Simulation summary

| Formula | Space group | Theory | ΔE_f [eV/atom] |
|---|---|---|---|
| hexagonal CaCuAg | P-6m2, no. 187 | r²SCAN | -0.14 |
| tetragonal NaAg2AcF8 | I422, no. 97 | r²SCAN | -2.66 |
| TbEr2YN4 | P2/m | r²SCAN | -2.01 |
| Na2SrP2S6·8H2O | C2/c | r2SCAN+rVV10 | -1.11 |
| monoclinic Y8Zn2In | C2/m, no. 12 | r²SCAN | -0.24 |
| Pu5Pt3 | P63/mcm | r²SCAN | -0.84 |
| tetragonal Co2ZnGa2 | P4/mbm, no. 127 | r²SCAN | -0.07 |
| monoclinic CsTl3F6 | P2_1/c, no. 14 | r²SCAN | -2.20 |